Interstitial O in ilmenite-type NiMnO3 [R-3] was studied in r2SCAN meta-GGA, where its O–host binding energy for a single guest atom equals -2.89 eV, its volume occupied by a single inserted O atom equals 8.2 Å^3, its ΔM_tot of the cell on adding one O atom equals 0.00 Bohr magnetons and its magnitude of ΔV on incorporation of one O atom equals 8.21 Å^3.
Within r2SCAN+rVV10, oxygen at an interstitial site in GeAsTe2 [P4/mmm] is found to have an O–host binding energy for a single guest atom of 1.31 eV, a volume occupied by a single inserted O atom of 75.7 Å^3 and a ΔM_tot of the cell on adding one O atom of 0.00 Bohr magnetons.
Within r2SCAN meta-GGA, interstitial O in CoGaSn [F-43m] (remark: with the framework broken) is found to have an O–host binding energy for a single guest atom of 0.98 eV.
Within r2SCAN meta-GGA, oxygen at an interstitial site in Pt-Au compound Pt7Au [Fm-3m] is found to have an O–host binding energy for a single guest atom of -1.07 eV, a volume occupied by a single inserted O atom of 13.2 Å^3 and a ΔM_tot of the cell on adding one O atom of 0.00 Bohr magnetons.
Within r2SCAN meta-GGA, oxygen at an interstitial site in ordered Hf0.5Zr2.5C2 [C2/m] is found to have an O–host binding energy for a single guest atom of 6.58 eV, a volume occupied by a single inserted O atom of -2.3 Å^3 and a ΔM_tot of the cell on adding one O atom of 0.00 Bohr magnetons.
The oxygen self-interstitial in barium gadolinium cobalt oxide (Ba5Gd8Co4O21) [I4/m] was studied in r2SCAN+U, where its O–host binding energy for a single guest atom equals -0.23 eV, its volume occupied by a single inserted O atom equals 4.9 Å^3, its ΔM_tot of the cell on adding one O atom equals 2 Bohr magnetons and its magnitude of ΔV on incorporation of one O atom equals 4.89 Å^3.
Within r2SCAN meta-GGA, the oxygen self-interstitial in wolframite-type scandium niobate [P2/c] is found to have an O–host binding energy for a single guest atom of -1.62 eV, a volume occupied by a single inserted O atom of 3.6 Å^3 and a ΔM_tot of the cell on adding one O atom of 0.00 Bohr magnetons.
Oxygen at an interstitial site in vanadium gallium carbide (V2GaC) [P6_3/mmc] was studied in r2SCAN meta-GGA, where its O–host binding energy for a single guest atom equals 1.97 eV, its volume occupied by a single inserted O atom equals 6.6 Å^3 and its ΔM_tot of the cell on adding one O atom equals 0.00 Bohr magnetons.
Oxygen at an interstitial site in magnesium tantalum nitride (MgTa2N4) [Cmcm] was studied in r2SCAN meta-GGA, where its O–host binding energy for a single guest atom equals -0.37 eV, its volume occupied by a single inserted O atom equals 13.3 Å^3 and its ΔM_tot of the cell on adding one O atom equals 0.00 Bohr magnetons.
Within r2SCAN meta-GGA, oxygen at an interstitial site in hafnium nickel arsenide (Hf2NiAs) [P2_1/m] is found to have an O–host binding energy for a single guest atom of 3.63 eV, a volume occupied by a single inserted O atom of 6.3 Å^3 and a ΔM_tot of the cell on adding one O atom of 0.00 Bohr magnetons.
Within r2SCAN meta-GGA, oxygen at an interstitial site in Hf-Co-Ga compound Hf6CoGa2 [P-62m] is found to have an O–host binding energy for a single guest atom of 4.95 eV and a volume occupied by a single inserted O atom of 7.2 Å^3.
The oxygen self-interstitial in tephroite (manganese(II) orthosilicate) was studied in r2SCAN+U, where its O–host binding energy for a single guest atom equals 0.03 eV and its volume occupied by a single inserted O atom equals 0.5 Å^3.
Oxygen at an interstitial site in Ca-Pt-Ga compound Ca3Pt3Ga [Cmcm] was studied in r2SCAN meta-GGA, where its O–host binding energy for a single guest atom equals 4.08 eV, its volume occupied by a single inserted O atom equals 8.4 Å^3 and its ΔM_tot of the cell on adding one O atom equals 0.00 Bohr magnetons.
Oxygen at an interstitial site in magnesium zirconium nitride (MgZr4N5) [I4/m] was studied in GGA-PBEsol, where its O–host binding energy for a single guest atom equals 0.22 eV, its volume occupied by a single inserted O atom equals 11.3 Å^3 and its ΔM_tot of the cell on adding one O atom equals 0.00 Bohr magnetons.
Within r2SCAN meta-GGA, oxygen at an interstitial site in copper germanide (Cu4Ge) [I4/m] is found to have an O–host binding energy for a single guest atom of 0.13 eV, a volume occupied by a single inserted O atom of 13.4 Å^3 and a ΔM_tot of the cell on adding one O atom of 0.00 Bohr magnetons.
Within r2SCAN meta-GGA, the oxygen self-interstitial in radium gallium oxide (Ra2Ga2O5) [Pbca] is found to have an O–host binding energy for a single guest atom of -1.91 eV, a volume occupied by a single inserted O atom of 8.0 Å^3 and a ΔM_tot of the cell on adding one O atom of 2 Bohr magnetons.
The oxygen self-interstitial in barium gallium oxide (Ba5Ga6O14) [Cmc2_1] was studied in r2SCAN meta-GGA (remark: for that concentration alone), where its O–host binding energy for a single guest atom equals -0.42 eV.
Oxygen at an interstitial site in Ti7SiN8 [Fm-3m] was studied in r2SCAN meta-GGA (remark: with the framework broken), where its O–host binding energy for a single guest atom equals 0.54 eV.
Within r2SCAN meta-GGA, oxygen at an interstitial site in W-Co compound WCo7 [P-6m2] is found to have an O–host binding energy for a single guest atom of 1.07 eV, a volume occupied by a single inserted O atom of 13.3 Å^3 and a ΔM_tot of the cell on adding one O atom of 4.49 Bohr magnetons.
Within r2SCAN meta-GGA, oxygen at an interstitial site in niobium molybdenum aluminum carbide (Nb2Mo2AlC3) [P6_3/mmc] is found to have an O–host binding energy for a single guest atom of 3.76 eV, a volume occupied by a single inserted O atom of 3.2 Å^3 and a ΔM_tot of the cell on adding one O atom of 0.00 Bohr magnetons.
Within r2SCAN meta-GGA, interstitial O in Ti2WPd [P4/mmm] is found to have an O–host binding energy for a single guest atom of 3.06 eV, a volume occupied by a single inserted O atom of 7.7 Å^3 and a ΔM_tot of the cell on adding one O atom of 0.00 Bohr magnetons.
Oxygen at an interstitial site in ordered Hf0.5Ti1.5N [Amm2] was studied in r2SCAN meta-GGA, where its O–host binding energy for a single guest atom equals 4.67 eV, its volume occupied by a single inserted O atom equals 1.1 Å^3 and its ΔM_tot of the cell on adding one O atom equals 0.00 Bohr magnetons.
Interstitial O in Sc3Ge2 [P4/mbm] was studied in r2SCAN meta-GGA, where its O–host binding energy for a single guest atom equals 5.91 eV, its volume occupied by a single inserted O atom equals -1.2 Å^3 and its ΔM_tot of the cell on adding one O atom equals -0.61 Bohr magnetons.
Oxygen at an interstitial site in tantalum niobium carbide (Ta2Nb3C4) [C2/m] was studied in r2SCAN meta-GGA, where its O–host binding energy for a single guest atom equals 3.07 eV, its volume occupied by a single inserted O atom equals 3.3 Å^3 and its ΔM_tot of the cell on adding one O atom equals 0.00 Bohr magnetons.